Calculated properties

Crystal, Symmetry, System, Method, Remark, Result
EtOH adsorbed on α-quartz SiO2(10-10) with 7.6 vicinal silanols per nm², -, "coverage 0.76 per nm², intact", rev-vdW-DF2//r2SCAN+rVV10, the same calculation in r2SCAN+rVV10 missed its lab check, adsorption energy (negative if bound) -0.77 eV
monoclinic HfO2(-111) fluorinated to 18.3 F atoms/nm², -, "surface Hf atom (bonded to 4 F and 4 O; 2.2 Å below the adsorbate-free surface's top heavy atom; one of 2 alike) beside intact adsorbed benzotriazole, coverage 0.76 per nm²", r2SCAN on r2SCAN+rVV10 geometries, "the surface is metastable, as it has a lower form; a bond of the surface opens", "Bader charge of Hf (ground state) 2.73 e; Bader charge of Hf (with the core hole, counting its charge) 2.93 e"
amorphous In-Ga-Zn oxide (In:Ga:Zn = 1:3:2), -, "O atom (neighbours Ga at 1.87 Å (which has 4 O), Zn at 2.13 Å (5 O), Ga at 2.19 Å (5 O), In at 2.26 Å (6 O); 2.6 Å from the defect) at an O vacancy (charge +2; the missing O was bonded to 1 In and 2 Ga; nearest metals In at 2.2 Å, Ga at 2.4 Å, Ga at 2.8 Å, Ga at 2.9 Å and Zn at 3.0 Å)", r²SCAN, such values missed their lab check; a learned potential made the glass, quadrupole coupling C_Q of ¹⁷O -3.74 MHz; field-gradient asymmetry η 0.31
reaction TaH2(NH3)Cp2* → TaH2Cp2* + NH3* on N-terminated ε-TaN(10-11), -, -, r2SCAN+rVV10//rev-vdW-DF2, "the same calculation in rev-vdW-DF2 missed its lab check; an adsorbate's ring lies on the surface, and has nearly left its metal", activation barrier from the adsorbed reactant 0.76 eV
4H-SiC, -, "Be-Ge pair (Be_Si–Ge_Si), 4H polytype, charge -1, spin 1/2, on the hexagonal site of Si and the hexagonal site of Si, about C1 symmetry, nucleus: Si with 4 C at 1.85 to 1.90 Å, 1.85 Å from the atom with the most spin, mean of 2 alike", r2SCAN on HSE06 geometries, the isotropic part lacks core polarization, isotropic ²⁹Si hyperfine coupling a 23.8 MHz; axial ²⁹Si hyperfine coupling b (A∥ = a + 2b) 0.49 MHz
amorphous Ga-Zn oxide (Ga:Zn = 5:1), -, "O atom (bonded to 3 Ga; 3.92 Å from the defect) at an O vacancy holding one H (charge -1; as H on metal; the missing O was bonded to 3 Ga and 1 Zn; nearest metals Ga at 1.6 Å, Ga at 1.7 Å, Ga at 2.3 Å, Zn at 2.6 Å and Ga at 3.4 Å)", r²SCAN, such values missed their lab check; a learned potential made the glass; metals trap two of the electrons, quadrupole coupling C_Q of ¹⁷O 5.01 MHz; field-gradient asymmetry η 0.29
Ta, P42/mnm, Pd migration by the interstitial mechanism, PBEsol on r2SCAN geometries, the same calculation in r2SCAN missed its lab check, energy of the highest saddle above the substitutional guest 4.49 eV
SiH3N(CH3)2 adsorbed on Si-terminated tetragonal WSi2(112) precovered with 18.5 W per nm², -, 1.24 nm² cell, optB88-vdW//rev-vdW-DF2, the same calculation in rev-vdW-DF2 missed its lab check on clean surfaces; a pose with a barely broken bond is lower; an adsorbed state may be short-lived; it may split as it lands; the layer is metastable, adsorption energy (negative if bound) -3.78 eV
gas-phase dissociative electron attachment e⁻ + CoCp(SMe2) → Co(SMe2) + Cp⁻, -, -, B2GP-PLYP-D3(BJ)//ωB97X-D3(BJ), not checked against measurements; a ground state's spin is unsure, thermochemical threshold energy at 0 K 2.39 eV
2×1-reconstructed Si(100) slab with both atoms of every dimer singly H-terminated, -, "C atom (in C8H18N2Ni; bonded to 3 H and C; C-C 1.52 Å; one of 4 alike) of the adsorbed product of the step Si-H* + Ni(iPr-amd)2 → Si-Ni(iPr-amd)* + HiPr-amd (iPr-amd = N,N'-diisopropylacetamidinato), coverage 0.85 per nm²", HSE06 ΔSCF on r2SCAN+rVV10 geometries, "its lab check passed, but had no case like this; the product may have lower forms", "core-level C 1s binding energy (from the vacuum level of the adsorbate-free surface, calibrated to one measured line) 289.55 eV"
the reaction Al(C2H5)2(Cp)* → Al(C2H5)(Cp)* + C2H5* on Al-terminated θ-CuAl2(001), -, -, optB88-vdW//rev-vdW-DF2, "the same calculation in rev-vdW-DF2 missed its lab check; an adsorbate's ring lies on the surface, and has nearly left its metal", activation barrier from the adsorbed reactant 0.17 eV
"Pca2₁ HfO2 with 6.25% Sr on cation sites, compensated by vacancies on 3.12% of O sites", -, "(001) film at 0% biaxial strain, one quasi-random Hf30Sr2O62 cell, uniform polarization reversal through the tetragonal structure", r2SCAN+rVV10, this method missed its lab check; the tetragonal structure is distorted; real films switch at far lower fields, intrinsic coercive field from the path's steepest slope (forward) 13.9 MV/cm; intrinsic coercive field from the path's steepest slope (backward) 5.6 MV/cm